Si(111), with one H on each top Si atom, band of the umbrella of CH3 bonded to N (mixed with the antisymmetric deformation of CH3 bonded to N; 3 modes per cell) at the reacting site after the step Si-H* + Hf(NEtMe)4 → Si-Hf(NEtMe)3* + HNEtMe, 1.2 nm² cell; DFT (PBEsol) (remark: not checked against measurements; the product may have lower forms; rough, from few k-points); infrared intensity (per cell, summed over both in-plane directions): 40 km/mol
β-Si3N4(0001) with 6.0 NH2/nm² and 6.0 NH/nm², band of the bend of NH bonded to two Si (the lower in wavenumber of 2 such; one mode per cell) at the reacting site before the step N-H* + SiMe2(NMe2)2 → N-SiMe2(NMe2)* + HNMe2, 1.5 nm² supercell; DFT (PBEsol) (remark: not checked against measurements; less sure, as it couples to atoms that were held; rough, from few k-points); infrared intensity (per cell, summed over both in-plane directions): 32 km/mol
α-cristobalite SiO2(101) surface with 4.9 single silanol groups per nm², band of the bend of CH bonded to two C and Ru (mixed with the skeletal bend at CH bonded to two C and Ru; the 5th highest in wavenumber of 5 such; 6 modes per cell) at the reacting site after the step O-H* + Ru(EtCp)(dmpd) → O-Ru(EtCp)* + Hdmpd (dmpd = 2,4-dimethylpentadienyl), 1.6 nm² supercell; DFT (PBEsol) (remark: not checked against measurements; the product may have lower forms); infrared intensity (per cell, field normal to the surface): 69 km/mol
amorphous HfO2 with 6.7 F atoms/nm², band of the Hf-F stretch of F bonded to Hf (mixed with the antisymmetric Hf-O stretch of O bonded to three Hf; one mode per cell), 1.2 nm² supercell; r2SCAN+rVV10 (remark: not checked against measurements; one small patch, and a learned potential made the glass); infrared intensity (per cell, field normal to the surface): 150 km/mol
hydroxylated alpha-Al2O3 (0001) carrying 15.3 × 10¹⁴ bridging OH/cm², band of the O-H stretch of OH bonded to two Al (the lower in wavenumber of 2 such; one mode per cell) at the reacting site before the step O-H* + SiH2Cl2 → O-SiH2Cl* + HCl, 1.4 nm² supercell; r2SCAN+rVV10 (remark: not checked against measurements); infrared intensity (per cell, field normal to the surface): 7.3 km/mol
bare Ge(100), with buckled dimers (p(2×2)), band of the Hf-Cl stretch of Cl bonded to Ge and Hf (one mode per cell) at the reacting site after the step HfCl4 → HfCl3* + Cl*, 1.3 nm² cell; rev-vdW-DF2 (remark: not checked against measurements; the product may have lower forms); infrared intensity (per cell, field normal to the surface): 0.4 km/mol